Compound; Space group; Method; Result
U2S3I2; C2/m; HSE06; calculated smallest direct band-gap energy E_g,dir 1.47 eV
SrCrF4; I4/mcm; GW (G0W0 from r2SCAN); "calculated smallest direct band-gap energy E_g,dir 6.13 eV; calculated band gap in the presence of spin-orbit coupling 5.55 eV; abs(E_VBM↑ − E_VBM↓) 4.61 eV; energy separation between the spin-up and spin-down conduction band minima 0.59 eV; renormalisation factor Z at the valence-band maximum 0.77; quasiparticle renormalization factor Z at the CBM 0.86"
BaSe2; C2/m; HSE06; "calculated smallest direct band-gap energy E_g,dir 1.46 eV; calculated band gap in the presence of spin-orbit coupling 1.45 eV"
C17H17O5P; P21; HSE06; "calculated smallest direct band-gap energy E_g,dir 2.88 eV; calculated band gap in the presence of spin-orbit coupling 2.85 eV"